Computed values

Formula & Symmetry & System & Functional & Remark & Result \\
\hline
Sc3Co2Zn & P4/mmm, no. 123 & (110) surface, 8.7 Å thin film & DFT-PBEsol & - & density of states within about 0.2 eV of the Fermi level 0.895 states/eV per atom \\
Ca6SnSiNF & F-43m, no. 216 & - & DFT-PBEsol & - & median energy of the optical transitions 1.917 eV \\
Mo2GaC MAX phase & P6_3/mmc, no. 194 & - & MS0 & - & density of states within about 0.4 eV of the Fermi level 0.553 states/eV per atom \\
BaSbAs & P2_1/m, no. 11 & Ba-site La (La_Ba), sublattice concentration 1/8 & DFT-PBEsol & - & substitution energy -0.44 eV \\
Hf3Zn2In & P4/mmm, no. 123 & (101) surface, 11.7 Å thin film & DFT-HSE06 & - & work function 3.98 eV \\
VNi & P4/mmm, no. 123 & (110) surface, 10.6 Å thin film & WC & - & density of states within about 0.2 eV of the Fermi level 1.198 states/eV per atom \\
zinc-blende GaP & F-43m & B substituting for Ga, 1 in 27 & SevenNet-l3i5 (machine-learned potential) & - & substitution energy 1.20 eV \\
BaAlP2O8 & P-3m1 & - & DFT-r2SCAN & - & density of states within about 0.4 eV of the Fermi level 0.500 states/eV per atom \\
MAX-phase Ti2GaC & - & C-site P (P_C), sublattice concentration 1/8 & r2SCAN+D3(BJ) & - & substitution energy 1.16 eV \\
Y2ZnAl & P4/mmm, no. 123 & (110) surface, 5.0 Å thin film & DFT-r2SCAN & doubtful & density of states within about 0.2 eV of the Fermi level 1.075 states/eV per atom \\
Nb4InGaB2 & P-6m2 & Zn substituting for Ga, 1 in 4 & DFT-PBEsol & - & density of states within about 0.4 eV of the Fermi level 0.343 states/eV per atom \\
MnNi3Se4 & P-43m, no. 215 & - & DFT-HSE06 & doubtful: the average over energy may be far from the value at the Fermi level itself, and can even change the other way & density of states within about 0.4 eV of the Fermi level 0.385 states/eV per atom \\